Computed values

Calculations on the reaction O-H* + Ru(acac)3 → O-Ru(acac)2* + Hacac (Ru(acac)3 = tris(acetylacetonato)ruthenium) at a full inhibitor layer of (dimethylamino)trimethylsilane (bound by SiMe3(NMe2) + H* → SiC3H9* + C2H7N; 0.7 per nm²) on SiOCH, modeled as methylated amorphous SiO₂ with 2.8 Si-CH₃ and 1.4 OH per nm² (in-plane cell area 1.45 nm², pressure of the gas 10 Pa) with transition-state theory on optB88-vdW//r2SCAN+rVV10 (remark: not checked against measurements; an unconfirmed saddle; crowded by its periodic images; one patch of a glass that a learned potential made; the separated products may be too high; the slab may have a lower form; with estimated vibrations) yield a log10 of the net rate per site in s⁻¹ at 150 °C, ignoring competing reactions of -14.1, a log10 of the net rate per site in s⁻¹ at 250 °C, ignoring competing reactions of -10.1 and a log10 of the net rate per site in s⁻¹ at 350 °C, ignoring competing reactions of -8.5.
With r2SCAN+rVV10, we obtain for the band of the antisymmetric C-H stretch of CH3 bonded to N (2 modes per cell) at the reacting site before the step NMe2* + H* → HNMe2 (earlier: HNMe2 dissociates at a bond to H) on bare Ru(0001) (1.0 nm² cell) (remark: not checked against measurements) an I_IR per cell (E ⊥ surface) of 1.4 km/mol.
With rev-vdW-DF2, we obtain for the Ge adatom on free-standing monolayer GeSe (puckered) a charge state with the lowest formation energy at midgap E_F of 0.00 e.
With r2SCAN+rVV10, we obtain for single Ru atom on free-standing ML 1H-MoS₂ with an in-plane S divacancy, both vacancies in the top face at adjacent sites (adsorbed state for incidence from below) a QTAIM charge of Ru of 0.48 e, a Hirshfeld atomic spin moment, Ru of 1.62 μ_B, a total spin magnetic moment of 2 μ_B, a minimum Ru–S distance of 2.24 Å and a minimum Ru–Mo distance of 2.82 Å.
With transition-state theory on HSE06-D3(BJ)//r2SCAN+rVV10, we obtain for the reaction C3H9Si* + H2 → C3H10Si + H* at a full inhibitor layer of (dimethylamino)trimethylsilane (bound by SiMe3(NMe2) + H* → SiC3H9* + C2H7N; 2.5 per nm²) on amorphous HfO₂ with 6.7 OH/nm² (in-plane cell area 1.19 nm², pressure of the gas 10 Pa) (remark: r2SCAN+rVV10 missed its lab check on layers' densities and losses; one patch of a glass that a learned potential made; with estimated vibrations) a log10 of the net rate per site in s⁻¹ at 150 °C, ignoring competing reactions of -25.6, a log10 of the net rate per site in s⁻¹ at 250 °C, ignoring competing reactions of -20.3, a log10 of the net rate per site in s⁻¹ at 350 °C, ignoring competing reactions of -16.7 and a log10 of the net rate per site in s⁻¹ at 450 °C, ignoring competing reactions of -14.2.
Calculations on the gas-phase dissociative electron attachment e⁻ + AlHMe2 → AlHMe⁻ + CH3 with B2GP-PLYP-D3(BJ)//ωB97X-D3(BJ) (remark: not checked against measurements) yield an E_th (thermochemical, 0 K) of 2.64 eV.
Calculations on a dangling bond of O3≡Si• type near the SiO₂/Si₀.₇₅Ge₀.₂₅(110) interface (Si₀.₇₅Ge₀.₂₅ strained to Si) (4.3 Å into the amorphous SiO2 from interface 2, total charge 0, reaction: Si• + HF → Si-F + H) with DFT (r2SCAN) (remark: one path at one site in one model; not checked against measurements) yield a forward barrier height of 0.72 eV, an activation energy for the reverse reaction, E_a,r of 1.68 eV and an E_FS − E_IS of -0.96 eV.
With r2SCAN+rVV10, we obtain for the reaction Cl* + H* → HCl(g) (recombinative desorption) at neighbouring atoms of two dimers in one row (Si-Cl and Si-H) on otherwise clean Si(001)-2×1 with one Sn atom at the other end of the first atom's dimer (surface supercell of 2.36 nm²) (remark: this method missed its lab check on barriers; no saddle was found) a barrier height of 2.73 eV.
With transition-state theory on rev-vdW-DF2//r2SCAN+rVV10, we obtain for the reaction [C5H7O2]* + HfCp2Cl2 → Cl* + [C5H7O2]Hf(C5H5)2Cl (HfCp2Cl2 = dichlorobis(cyclopentadienyl)hafnium) at a full inhibitor layer of acetylacetone (enol) (bound by Hacac + NH2* → C5H7O2* + NH3; 3.4 per nm²), less one molecule per cell, on amorphous Si₃N₄, surface groups: 4.3 NH₂/nm² + 4.3 NH/nm² (in-plane cell area 1.16 nm², pressure of the gas 10 Pa) (remark: not checked against measurements; a higher saddle may lie on the way; from a constrained structure, not a true saddle; its edge-sharing tetrahedra may be unusually reactive; one patch of a glass that a learned potential made; the slab has a lower form; with estimated vibrations) a log10 of the forward rate constant from the adsorbed state (s⁻¹) at 250 °C of -24.5.
Calculations on a titanium vacancy (V(Ti)) in rutile TiO₂ (charge -3, spin 1/2, about C1 symmetry, nucleus: Ti with 6 O at 1.87 to 2.03 Å, 1.99 Å from the atom with the most spin) with hybrid DFT (HSE06) (remark: this charge is never the stable one) yield a site-projected net spin of p character (PAW sphere) of -0.003 electrons and an integrated d spin density inside the atomic PAW sphere of -0.031 electrons.
Calculations on a freestanding [100]-oriented nanowire, 1.24 nm in diameter, of TaAs [I4₁md, No. 109] (24 atoms per unit cell, composition Ta₁₂As₁₂) with DFT (r2SCAN) (remark: partly reconstructed from the ideal cut; magnetic here, unlike the bulk, perhaps spuriously; its moments gain little, and may vanish with more k-points) yield an electronic density of states at the Fermi energy, N(E_F) of 0.293 states/(eV atom).
Calculations on InGaZnO4 (R3m) with Ta on 6.25% of the Ga sites (7.7×10²⁰ cm⁻³) (crystal with Ga and Zn in separate layers, periodic array of neutral dopants, at the undoped r2SCAN lattice, no spin-orbit coupling) with LAK on r2SCAN geometries (remark: the same calculation in HSE06 missed its lab check) yield a computed change in E_g on adding as many electrons to the undoped host in jellium of 0.020 eV, an optical gap widening in a charged cell of the undoped host with as many extra electrons and a uniform positive background of 1.433 eV, an optical effective mass of the undoped host with the same number of electrons added in a jellium background of 0.496 m0 and an intraband plasma frequency of the pure host at equal electron doping with a homogeneous neutralizing background of 2.06 eV.
Calculations on the aqueous cleavage of the Ge-S bond of Ge(OH)3-SGeH3 (a cluster model of sulfur-passivated germanium) by H3PO4 (explicit solvation by 3 further H2O, 1 mol dm⁻³ etchant, by an associative mechanism) with PBE0-D3(BJ)/SMD//B3LYP-D4 (remark: this method missed its lab check) yield a ΔG_RC relative to isolated reactants (T = 25 °C) of 17.9 kJ/mol, a relative Gibbs energy of TS1 (Ge-O bond forming and H transfer, 25 °C, separated reactants taken as zero) of 60.7 kJ/mol, a Gibbs free energy of the intermediate (adduct) relative to the separated reactants at 25 °C of 26.2 kJ/mol, a ΔG‡ of the second TS (Ge–S scission with H transfer, 25 °C) measured from the separated reactants of 73.9 kJ/mol and a ΔG_PC relative to isolated reactants (T = 25 °C) of 34.7 kJ/mol.
With RPBE//rev-vdW-DF2, we obtain for the dissociation of adsorbed Al(N(CH₃)₂)Cl into adsorbed AlCl and N(CH₃)₂ on Al-terminated Al₃Ti(110) (remark: this method puts whole depositions too far uphill) a reaction energy relative to isolated adsorbed species, without coadsorbate interactions of 0.37 eV.
Calculations on the gas-phase reaction Ru(CH2CHCHCH2)(CO)3 → Ru(CO)3 + CH2CHCHCH2 with a collision-limit estimate on ωB97M-V//PBE0-D3(BJ) with Lindemann falloff (remark: not checked against measurements) yield a decadic logarithm of the maximum rate coefficient in s⁻¹ at 300 °C in 100 Pa of N₂ of -4.4.
Calculations on the decomposition of surface-bound CH₃CH₂OH to surface-bound CH₃CHOH and H on Mo(110) with 10.7 coadsorbed F atoms per nm² (A = 1.12 nm²) with harmonic transition-state theory on optB88-vdW//rev-vdW-DF2 (remark: the same calculation in rev-vdW-DF2 missed its lab check on clean surfaces' barriers; the layer rearranges into a higher form than its reference, and a lower one may exist; the layer has a lower arrangement that the search missed; the barrier may be too high, as the path starts above the reactants' lowest state) yield a log10 of the reverse reaction rate per site in s⁻¹ at unit coverages and 300 °C of 4.7.